At the r2SCAN on r2SCAN+rVV10 geometries level, a free-standing (110) film of 6 cation layers cut from rutile (P42/mnm) TiO2 (2×1 cell, bare, doped with 1 Zr for Ti per 38 Å² cell, dopants in the second cation layer) (remark: the same calculation in r2SCAN+rVV10 missed its lab check) shows a segregation energy from the film's middle (negative if favorable) of -0.051 eV per Zr.